First-principles data

With PBE+U, we obtain for orthorhombic LiNi2Cu3F12 (space group No. 65) a total magnetic moment per atom of 0.07 Bohr magnetons per atom.
Calculations on hexagonal IrCo3 (space group No. 187) (ε_biax = +1% in the (0001) plane) with PBEsol yield a DOS within ~0.2 eV of EF of 1.266 states/eV per atom, a ⟨vF⟩ of 2.607 10⁵ m/s, a DOS spin polarization near EF of -3.25 %, a highest spin moment of any atom of 1.675 μ_B, an energy difference ΔE with respect to the unstrained lattice of 4.086 meV/atom and an average in-plane normal stress (+ tensile, − compressive) of 5.387 GPa.